Formula; System; Method; Mean distance from B to 2 O neighbours (for the defect's B) [Å]; Mean distance from F to 2 Be neighbours (for the defect's F) [Å]
bromellite (BeO); F substitutional on O next to a B substitutional on Be, charge -1, C1 symmetry; PBEsol at r2SCAN's lattice; 1.534; 1.587